Computed values

Within GGA-PBEsol, the 8-formula-unit SrTiO3 perovskite supercell with 3 Hf substituted for Ti (single quasi-random supercell, zero stress) (remark: not checked against measurements) is found to have an energy relative to 0.625 perovskite SrTiO3 + 0.375 perovskite SrHfO3 of 65.1 meV per formula unit.